Simulation summary

Q: What does LDA give for WAl (Cmmm)?
A: The density of states within about 0.2 eV of the Fermi level is 0.483 states/eV per atom and the mean Fermi velocity is 6.995 10⁵ m/s.

Task: estimate the AM05 result for Pd (Fm-3m) (-1% biaxial strain in the (001) plane).
Answer: density of states within about 0.2 eV of the Fermi level 2.168 states/eV per atom and mean Fermi velocity 2.883 10⁵ m/s

Task: estimate the AM05 result for Sc2ZnSi (P4/mmm) (at 3 GPa).
Answer: density of states within about 0.2 eV of the Fermi level 0.646 states/eV per atom and mean Fermi velocity 2.948 10⁵ m/s

Task: estimate the WC result for CaCu3Zn2 (No. 65) (biaxial ε∥ = -3%, (010) plane).
Answer: density of states within about 0.2 eV of the Fermi level 0.434 states/eV per atom, energy relative to the unstrained cell 16.30 meV/atom and mean in-plane stress, positive in tension -5.426 GPa

Task: estimate the r²SCAN result for fcc Ru.
Answer: density of states within about 0.2 eV of the Fermi level 1.058 states/eV per atom and mean Fermi velocity 6.915 10⁵ m/s

Task: estimate the LDA result for VMnZn6 (P4/mmm) (-1.6% biaxial strain in the (001) plane).
Answer: density of states within about 0.2 eV of the Fermi level 0.415 states/eV per atom, spin polarisation near the Fermi level 8.74 %, largest spin moment on one atom 1.905 μB, energy relative to the unstrained cell 4.261 meV/atom and mean in-plane stress, positive in tension -3.446 GPa

Q: What does LDA give for Mo2Co (No. 225) (under 4.5 GPa pressure)?
A: The density of states within about 0.2 eV of the Fermi level is 1.196 states/eV per atom.

Task: estimate the r2SCAN+rVV10 result for TiFePtNi (Pmmm) (on the lattice of MnFePtNi) (remark: doubtful).
Answer: density of states within about 0.2 eV of the Fermi level 0.468 states/eV per atom, mean Fermi velocity 3.206 10⁵ m/s, spin polarisation near the Fermi level -85.10 % and largest spin moment on one atom 2.616 μB

Q: What does GGA-PBEsol give for CoPtNi2 (R3m)?
A: The density of states within about 0.2 eV of the Fermi level is 1.302 states/eV per atom, the mean Fermi velocity is 2.897 10⁵ m/s, the spin polarisation near the Fermi level is -72.40 % and the largest spin moment on one atom is 1.870 μB.

Q: What does GGA-PBE give for InAlPSb (No. 160)?
A: The density of states within about 0.2 eV of the Fermi level is 0.074 states/eV per atom.

Task: estimate the r²SCAN result for Ti2WCoSi4 (No. 6).
Answer: density of states within about 0.2 eV of the Fermi level 0.479 states/eV per atom

Q: What does revPBE+D3(BJ)+SOC give for B2 LuAu (Pm-3m)?
A: The density of states within about 0.2 eV of the Fermi level is 0.495 states/eV per atom and the mean Fermi velocity is 6.763 10⁵ m/s.

Q: What does r²SCAN give for AgCu2Sn (No. 187)?
A: The density of states within about 0.2 eV of the Fermi level is 0.337 states/eV per atom and the mean Fermi velocity is 9.119 10⁵ m/s.

Task: estimate the GGA-PBE result for GaBAsSb (P3m1).
Answer: density of states within about 0.2 eV of the Fermi level 0.396 states/eV per atom and mean Fermi velocity 8.523 10⁵ m/s

Task: estimate the WC result for LiGaNb2O6 (No. 25) (under 8 GPa pressure).
Answer: density of states within about 0.2 eV of the Fermi level 0.393 states/eV per atom

Task: estimate the GGA-PBEsol result for Cu4S2SeTe (P3m1).
Answer: density of states within about 0.2 eV of the Fermi level 0.698 states/eV per atom

Q: What does GGA-PBEsol give for InBiS2 (P-6m2)?
A: The density of states within about 0.2 eV of the Fermi level is 0.224 states/eV per atom and the mean Fermi velocity is 3.962 10⁵ m/s.

Task: estimate the GGA-PBEsol result for Cu2MnPtS4 (No. 121).
Answer: density of states within about 0.2 eV of the Fermi level 0.615 states/eV per atom, spin polarisation near the Fermi level 16.63 % and largest spin moment on one atom 2.021 μB

Task: estimate the GGA-PBE result for TiN.
Answer: density of states within about 0.2 eV of the Fermi level 0.406 states/eV per atom and mean Fermi velocity 7.274 10⁵ m/s

Q: What does r2SCAN+rVV10 give for WTiS3Te (No. 156)?
A: The density of states within about 0.2 eV of the Fermi level is 0.421 states/eV per atom and the largest spin moment on one atom is 0.557 μB.

Q: What does GGA-PBEsol give for CuS (No. 225) (keeping the CuSe lattice)?
A: The density of states within about 0.2 eV of the Fermi level is 0.613 states/eV per atom and the mean Fermi velocity is 6.803 10⁵ m/s.

Task: estimate the GGA-PBE result for TiNi3Si3Ge (No. 6) (keeping the TiPt3Si3Ge lattice).
Answer: density of states within about 0.2 eV of the Fermi level 0.706 states/eV per atom

Q: What does GGA-PBE give for Ni5Au3 (No. 139) (biaxial ε∥ = -1%, (110) plane)?
A: The density of states within about 0.2 eV of the Fermi level is 1.483 states/eV per atom, the spin polarisation near the Fermi level is -73.24 %, the largest spin moment on one atom is 0.573 μB, the energy relative to the unstrained cell is 1.611 meV/atom and the mean in-plane stress, positive in tension is -1.969 GPa.

Task: estimate the WC result for LiBSe2 (P3m1) (on the lattice of LiBS2).
Answer: density of states within about 0.2 eV of the Fermi level 0.173 states/eV per atom and mean Fermi velocity 3.133 10⁵ m/s